First-principles data

Crystal  Space group  Case  Method  Remark  Result
rutile SnO2  P42/mnm  Re on Sn's site, in its lowest form at each charge  r2SCAN meta-GGA  the supercell may bias an open shell's anisotropy; not checked against measurements  linear strain dependence of the formation energy under in-plane biaxial tension on (001), defect charge +2, Fermi level pinned at the valence band edge 109 meV/%; strain coefficient of the formation energy for uniaxial stress along [100], tension positive, charge state q = +2, E_F = VBM 22 meV/%
HfO2  Pca21  Sc on Hf's site next to Si on Hf's site, in its lowest form at each charge  HSE06 hybrid DFT  the supercell may bias an open shell's anisotropy; not checked against measurements  linear strain dependence of the formation energy under in-plane biaxial tension on (001), defect charge -2, Fermi level pinned at the valence band edge -92 meV/%; strain coefficient of the formation energy for uniaxial stress along [100], tension positive, charge state q = -2, E_F = VBM 14 meV/%
low quartz (SiO₂)  -  potassium-carbon pair (Kᵢ–C_{O}), in its lowest form at each charge  r2SCAN meta-GGA  the supercell may bias an open shell's anisotropy; depends on the cell's size; not checked against measurements  linear strain dependence of the formation energy under in-plane biaxial tension on (001), defect charge +1, Fermi level pinned at the valence band edge -190 meV/%; strain derivative of the defect formation energy for uniaxial stress along [100] (tensile strain positive), charge state +1, E_F at the VBM, minimum over defect orientations -120 meV/%; formation energy change per unit tensile strain under [100] uniaxial stress, highest value over orientations, q = +1, E_F at the valence band maximum -56 meV/%
HfSiO4  I41/amd  vanadium (V, which isn't a vacancy) on Hf's site, in its lowest form at each charge  DD-r2SCAN  the supercell may bias an open shell's anisotropy; not checked against measurements  linear strain dependence of the formation energy under in-plane biaxial tension on (001), defect charge -1, Fermi level pinned at the valence band edge 78 meV/%; strain derivative of the defect formation energy for uniaxial stress along [100] (tensile strain positive), charge state -1, E_F at the VBM, minimum over defect orientations 15 meV/%; formation energy change per unit tensile strain under [100] uniaxial stress, highest value over orientations, q = -1, E_F at the valence band maximum 59 meV/%
rhombohedral AlLaO₃  R-3c  substitutional iron impurity at the aluminum site (FeAl), in its lowest form at each charge  DD-r2SCAN  rough, as the host's stress is far from linear; the spin is unsure; the supercell may bias an open shell's anisotropy; not checked against measurements  linear strain dependence of the formation energy under in-plane biaxial tension on (001), defect charge +1, Fermi level pinned at the valence band edge -1 meV/%; strain derivative of the defect formation energy for uniaxial stress along [100] (tensile strain positive), charge state +1, E_F at the VBM, minimum over defect orientations -1 meV/%; formation energy change per unit tensile strain under [100] uniaxial stress, highest value over orientations, q = +1, E_F at the valence band maximum 1 meV/%
ordered Hf₀.₅Zr₀.₅O₂  Pc  yttrium-tungsten pair (YZr–WHf), an ordered alloy, in its lowest form at each charge  HSE06 hybrid DFT  the supercell may bias an open shell's anisotropy; not checked against measurements  linear strain dependence of the formation energy under in-plane biaxial tension on (001), defect charge -1, Fermi level pinned at the valence band edge -58 meV/%; strain coefficient of the formation energy for uniaxial stress along [100], tension positive, charge state q = -1, E_F = VBM 15 meV/%
monoclinic ZrO₂  P2₁/c  strontium-chlorine pair (SrZr–ClO), in its lowest form at each charge  HSE06 hybrid DFT  the supercell may bias an open shell's anisotropy; unreliable, as a carrier is only weakly bound; not checked against measurements  linear strain dependence of the formation energy under in-plane biaxial tension on (001), defect charge -2, Fermi level pinned at the valence band edge -554 meV/%; strain coefficient of the formation energy for uniaxial stress along [100], tension positive, charge state q = -2, E_F = VBM -157 meV/%
MgO  Fm-3m  N on O's site next to Ti on Mg's site, in its lowest form at each charge  r2SCAN meta-GGA  the supercell may bias an open shell's anisotropy; not checked against measurements  biaxial strain coefficient of the defect formation energy ((001) plane, tensile positive), lowest value over all orientations, charge state -1, Fermi energy at the valence-band edge -130 meV/%; maximum dE_f/dε over defect orientations for biaxial tensile strain in the (001) plane, q = -1, E_F at the VBM -93 meV/%; strain derivative of the defect formation energy for uniaxial stress along [110] (tensile strain positive), charge state -1, E_F at the VBM, minimum over defect orientations -62 meV/%; formation energy change per unit tensile strain under [110] uniaxial stress, highest value over orientations, q = -1, E_F at the valence band maximum -44 meV/%
alpha-quartz GeO₂  -  hydrogen-nitrogen pair (Hᵢ–N_{O}), in its lowest form at each charge  HSE06 hybrid DFT  the supercell may bias an open shell's anisotropy; not checked against measurements  linear strain dependence of the formation energy under in-plane biaxial tension on (001), defect charge +1, Fermi level pinned at the valence band edge 10 meV/%; strain derivative of the defect formation energy for uniaxial stress along [100] (tensile strain positive), charge state +1, E_F at the VBM, minimum over defect orientations -12 meV/%; formation energy change per unit tensile strain under [100] uniaxial stress, highest value over orientations, q = +1, E_F at the valence band maximum 14 meV/%
Cu2O  Pn-3m  Cl on O's site next to Mg on Cu's site, in its lowest form at each charge  HSE06 hybrid DFT  the supercell may bias an open shell's anisotropy; not checked against measurements  biaxial strain coefficient of the defect formation energy ((001) plane, tensile positive), lowest value over all orientations, charge state -1, Fermi energy at the valence-band edge -104 meV/%; maximum dE_f/dε over defect orientations for biaxial tensile strain in the (001) plane, q = -1, E_F at the VBM 83 meV/%; strain derivative of the defect formation energy for uniaxial stress along [110] (tensile strain positive), charge state -1, E_F at the VBM, minimum over defect orientations -60 meV/%; formation energy change per unit tensile strain under [110] uniaxial stress, highest value over orientations, q = -1, E_F at the valence band maximum 44 meV/%
C-type Y₂O₃  -  hafnium-calcium pair (HfY–CaY), in its lowest form at each charge  HSE06 hybrid DFT  the supercell may bias an open shell's anisotropy; unreliable, as a carrier is only weakly bound; not checked against measurements  biaxial strain coefficient of the defect formation energy ((001) plane, tensile positive), lowest value over all orientations, charge state -1, Fermi energy at the valence-band edge 19 meV/%; maximum dE_f/dε over defect orientations for biaxial tensile strain in the (001) plane, q = -1, E_F at the VBM 28 meV/%; strain derivative of the defect formation energy for uniaxial stress along [110] (tensile strain positive), charge state -1, E_F at the VBM, minimum over defect orientations -5 meV/%; formation energy change per unit tensile strain under [110] uniaxial stress, highest value over orientations, q = -1, E_F at the valence band maximum 24 meV/%
hexagonal La₂O₃  -  hafnium-fluorine pair (HfLa–FO), in its lowest form at each charge  DD-r2SCAN  the supercell may bias an open shell's anisotropy; not checked against measurements  linear strain dependence of the formation energy under in-plane biaxial tension on (001), defect charge -1, Fermi level pinned at the valence band edge -84 meV/%; strain derivative of the defect formation energy for uniaxial stress along [100] (tensile strain positive), charge state -1, E_F at the VBM, minimum over defect orientations -84 meV/%; formation energy change per unit tensile strain under [100] uniaxial stress, highest value over orientations, q = -1, E_F at the valence band maximum 32 meV/%
sinoite (Si₂N₂O)  -  nitrogen-fluorine pair (NO–FO), in its lowest form at each charge  HSE06 hybrid DFT  the supercell may bias an open shell's anisotropy; not checked against measurements  linear strain dependence of the formation energy under in-plane biaxial tension on (001), defect charge +1, Fermi level pinned at the valence band edge -37 meV/%; strain coefficient of the formation energy for uniaxial stress along [100], tension positive, charge state q = +1, E_F = VBM 20 meV/%
sapphire (Al₂O₃)  -  substitutional lead impurity at the aluminum site (PbAl), in its lowest form at each charge  DD-r2SCAN  the supercell may bias an open shell's anisotropy; not checked against measurements  strain derivative of the formation energy in charge state 0 under tensile biaxial strain in the (001) plane -507 meV/%; dE_f/dε (uniaxial stress ∥ [100], tensile ε > 0, q = 0) -179 meV/%
fluorite CaF₂  -  vacancy-sodium pair (VF–NaCa), in its lowest form at each charge  DD-r2SCAN  the supercell may bias an open shell's anisotropy; not checked against measurements  biaxial strain coefficient of the defect formation energy ((001) plane, tensile positive), lowest value over all orientations, charge state +1, Fermi energy at the valence-band edge -51 meV/%; maximum dE_f/dε over defect orientations for biaxial tensile strain in the (001) plane, q = +1, E_F at the VBM 16 meV/%; strain derivative of the defect formation energy for uniaxial stress along [110] (tensile strain positive), charge state +1, E_F at the VBM, minimum over defect orientations -16 meV/%; formation energy change per unit tensile strain under [110] uniaxial stress, highest value over orientations, q = +1, E_F at the valence band maximum 12 meV/%
bixbyite In2O3  Ia-3  Mg on In's site next to a vacancy of In, in its lowest form at each charge  r2SCAN meta-GGA  the supercell may bias an open shell's anisotropy; not checked against measurements  biaxial strain coefficient of the defect formation energy ((001) plane, tensile positive), lowest value over all orientations, charge state -1, Fermi energy at the valence-band edge -13 meV/%; maximum dE_f/dε over defect orientations for biaxial tensile strain in the (001) plane, q = -1, E_F at the VBM 70 meV/%; strain derivative of the defect formation energy for uniaxial stress along [110] (tensile strain positive), charge state -1, E_F at the VBM, minimum over defect orientations -39 meV/%; formation energy change per unit tensile strain under [110] uniaxial stress, highest value over orientations, q = -1, E_F at the valence band maximum 86 meV/%
beta-Si3N4  P63/m  Al on Si's site next to C on N's site, in its lowest form at each charge  r2SCAN meta-GGA  the supercell may bias an open shell's anisotropy; not checked against measurements  linear strain dependence of the formation energy under in-plane biaxial tension on (001), defect charge +1, Fermi level pinned at the valence band edge -311 meV/%; strain derivative of the defect formation energy for uniaxial stress along [100] (tensile strain positive), charge state +1, E_F at the VBM, minimum over defect orientations -133 meV/%; formation energy change per unit tensile strain under [100] uniaxial stress, highest value over orientations, q = +1, E_F at the valence band maximum -51 meV/%
β-Ga₂O₃  C2/m  magnesium-aluminum pair (MgGa–AlGa), in its lowest form at each charge  HSE06 hybrid DFT  the supercell may bias an open shell's anisotropy; not checked against measurements  strain derivative of the formation energy in charge state 0 under tensile biaxial strain in the (001) plane -8 meV/%; dE_f/dε (uniaxial stress ∥ [100], tensile ε > 0, q = 0) 0 meV/%